Simulation summary

We ran DFT-PBEsol on Ti diffusion along the Σ3 (110) twist grain boundary in bcc Mo (remark: the same calculation in r2SCAN missed its lab check) and found that its migration barrier of the pair of substitutional Ti and a vacancy on Mo sites (along [1-12]) is 1.24 eV and its migration barrier of the pair of substitutional Ti and a vacancy on Mo sites (along [1-1-1]) is 1.00 eV.